| Formula | Space group | System | Theory | Average DOS within approximately ±0.4 eV of the Fermi level [states/eV per atom] |
|---|---|---|---|---|
| tetragonal RhCo8S8 | I4/mmm, #139 | point defect P(S) (5-fold site), on 1 of 16 sublattice sites | PBEsol | 0.483 |
| tetragonal SrPd3Ga | P4/nmm, #129 | - | PBEsol | 0.368 |